| Compound | Space group | System | Theory | Theoretical band-gap energy [eV] |
|---|---|---|---|---|
| Al2Ga5P3Sb4 | R3m | -1.5% equibiaxial strain in (0001) | HSE12s+SOC | 0.0 |
| CdBeGe2As4 | I-4 | - | DFT-HSE06 | 1.0 |